First-principles data

## As2Se (P-3m1, trigonal)
r2SCAN+rVV10 results
abs. cross section per particle volume (small sphere in water, 400–700 nm): 6.7 μm²/μm³
abs. cross section per particle volume (small sphere in water, 700–1350 nm): 2.0 μm²/μm³

## Sc6Si5 (Ibam, orthorhombic)
r2SCAN results
abs. cross section per particle volume (small sphere in water, 400–700 nm): 16 μm²/μm³
abs. cross section per particle volume (small sphere in water, 700–1350 nm): 4.9 μm²/μm³

## Zn2In (P63/mmc, hexagonal)
r2SCAN results
abs. cross section per particle volume (small sphere in water, 400–700 nm): 4.1 μm²/μm³
abs. cross section per particle volume (small sphere in water, 700–1350 nm): 1.1 μm²/μm³

## Co2TiIn (Fm-3m, cubic)
r2SCAN results
abs. cross section per particle volume (small sphere in water, 400–700 nm): 8.8 μm²/μm³
abs. cross section per particle volume (small sphere in water, 700–1350 nm): 4.8 μm²/μm³

## YMg14Si (Amm2)
r2SCAN results
abs. cross section per particle volume (small sphere in water, 400–700 nm): 9.3 μm²/μm³
abs. cross section per particle volume (small sphere in water, 700–1350 nm): 2.1 μm²/μm³

## Sc2Rh3Zn (P-3m1, trigonal)
r2SCAN results
abs. cross section per particle volume (small sphere in water, 400–700 nm): 18 μm²/μm³
abs. cross section per particle volume (small sphere in water, 700–1350 nm): 4.9 μm²/μm³

## YNi3Rh2 (Cmmm, orthorhombic)
r2SCAN results
abs. cross section per particle volume (small sphere in water, 400–700 nm): 14 μm²/μm³
abs. cross section per particle volume (small sphere in water, 700–1350 nm): 3.5 μm²/μm³

## MgZrSb2 (P-3m1, trigonal)
r2SCAN+rVV10 results
abs. cross section per particle volume (small sphere in water, 400–700 nm): 16 μm²/μm³
abs. cross section per particle volume (small sphere in water, 700–1350 nm): 6.1 μm²/μm³

## YCu3Zn2 (P6/mmm, hexagonal)
r2SCAN results
abs. cross section per particle volume (small sphere in water, 400–700 nm): 32 μm²/μm³
abs. cross section per particle volume (small sphere in water, 700–1350 nm): 2.7 μm²/μm³

## Ti2Co3Si2 (R3m, rhombohedral)
r2SCAN results
abs. cross section per particle volume (small sphere in water, 400–700 nm): 7.1 μm²/μm³
abs. cross section per particle volume (small sphere in water, 700–1350 nm): 2.2 μm²/μm³

## Ca2NiCu3Sn4 (P-4m2, tetragonal)
r2SCAN results
abs. cross section per particle volume (small sphere in water, 400–700 nm): 22 μm²/μm³
abs. cross section per particle volume (small sphere in water, 700–1350 nm): 5.4 μm²/μm³

## Ca2Au3Zn6 (P-62m, hexagonal)
r2SCAN results
abs. cross section per particle volume (small sphere in water, 400–700 nm): 17 μm²/μm³
abs. cross section per particle volume (small sphere in water, 700–1350 nm): 2.9 μm²/μm³

## Pd2CuZn3 (P-3m1)
r2SCAN results
abs. cross section per particle volume (small sphere in water, 400–700 nm): 37 μm²/μm³
abs. cross section per particle volume (small sphere in water, 700–1350 nm): 0.93 μm²/μm³

## Y3Mg3Ir2Zn (P-62m, hexagonal)
r2SCAN results
abs. cross section per particle volume (small sphere in water, 400–700 nm): 16 μm²/μm³
abs. cross section per particle volume (small sphere in water, 700–1350 nm): 5.2 μm²/μm³

## Mg2AgAu3 (C2/m, monoclinic)
r2SCAN results
abs. cross section per particle volume (small sphere in water, 400–700 nm): 19 μm²/μm³
abs. cross section per particle volume (small sphere in water, 700–1350 nm): 2.8 μm²/μm³

## Zr3Rh2Au (P4/mmm, tetragonal)
r2SCAN results
abs. cross section per particle volume (small sphere in water, 400–700 nm): 23 μm²/μm³
abs. cross section per particle volume (small sphere in water, 700–1350 nm): 4.3 μm²/μm³

## Pd4Ga3Si (R3)
r2SCAN results
abs. cross section per particle volume (small sphere in water, 400–700 nm): 13 μm²/μm³
abs. cross section per particle volume (small sphere in water, 700–1350 nm): 4.8 μm²/μm³

## Hf2Ni2Cu (Immm, orthorhombic)
r2SCAN results
abs. cross section per particle volume (small sphere in water, 400–700 nm): 15 μm²/μm³
abs. cross section per particle volume (small sphere in water, 700–1350 nm): 4.7 μm²/μm³

## TiTa2Nb2B6 (Cmmm, orthorhombic)
r2SCAN results
abs. cross section per particle volume (small sphere in water, 400–700 nm): 13 μm²/μm³
abs. cross section per particle volume (small sphere in water, 700–1350 nm): 4.9 μm²/μm³

## La2CoGa10 (I4/mmm, tetragonal)
r2SCAN results
abs. cross section per particle volume (small sphere in water, 400–700 nm): 12 μm²/μm³
abs. cross section per particle volume (small sphere in water, 700–1350 nm): 3.7 μm²/μm³

## CaY4Se5 (I4/m, tetragonal)
r2SCAN results
abs. cross section per particle volume (small sphere in water, 400–700 nm): 44 μm²/μm³
abs. cross section per particle volume (small sphere in water, 700–1350 nm): 8.9 μm²/μm³

## BaNiIr2 (R-3m, rhombohedral)
r2SCAN results
abs. cross section per particle volume (small sphere in water, 400–700 nm): 13 μm²/μm³
abs. cross section per particle volume (small sphere in water, 700–1350 nm): 2.7 μm²/μm³

## TiNbGa6 (P4/mmm, tetragonal)
r2SCAN results
abs. cross section per particle volume (small sphere in water, 400–700 nm): 6.1 μm²/μm³
abs. cross section per particle volume (small sphere in water, 700–1350 nm): 3.0 μm²/μm³

## TaNb3Mo (P-1, triclinic)
r2SCAN results
abs. cross section per particle volume (small sphere in water, 400–700 nm): 12 μm²/μm³
abs. cross section per particle volume (small sphere in water, 700–1350 nm): 4.5 μm²/μm³

## NpC (R-3m, rhombohedral)
r2SCAN results
abs. cross section per particle volume (small sphere in water, 400–700 nm): 17 μm²/μm³
abs. cross section per particle volume (small sphere in water, 700–1350 nm): 7.5 μm²/μm³

## MoNiAu2 (P4mm)
r2SCAN results
abs. cross section per particle volume (small sphere in water, 400–700 nm): 13 μm²/μm³
abs. cross section per particle volume (small sphere in water, 700–1350 nm): 3.6 μm²/μm³

## ordered Sr0.5Ca0.5Pt (P-6m2, hexagonal)
r2SCAN results
abs. cross section per particle volume (small sphere in water, 400–700 nm): 18 μm²/μm³
abs. cross section per particle volume (small sphere in water, 700–1350 nm): 7.6 μm²/μm³

## Co4Al3Si (P4/mmm)
r2SCAN results
abs. cross section per particle volume (small sphere in water, 400–700 nm): 17 μm²/μm³
abs. cross section per particle volume (small sphere in water, 700–1350 nm): 9.1 μm²/μm³

## NbMo3 (P4/mmm, tetragonal)
r2SCAN results
abs. cross section per particle volume (small sphere in water, 400–700 nm): 10 μm²/μm³
abs. cross section per particle volume (small sphere in water, 700–1350 nm): 3.8 μm²/μm³

## CaLaInAl (F-43m, cubic)
r2SCAN results
abs. cross section per particle volume (small sphere in water, 400–700 nm): 15 μm²/μm³
abs. cross section per particle volume (small sphere in water, 700–1350 nm): 5.1 μm²/μm³

## Ca2Pd5Zn12 (R-3m)
r2SCAN results
abs. cross section per particle volume (small sphere in water, 400–700 nm): 22 μm²/μm³
abs. cross section per particle volume (small sphere in water, 700–1350 nm): 3.0 μm²/μm³

## SrLa2Si6 (P6/mmm, hexagonal)
r2SCAN results
abs. cross section per particle volume (small sphere in water, 400–700 nm): 21 μm²/μm³
abs. cross section per particle volume (small sphere in water, 700–1350 nm): 4.6 μm²/μm³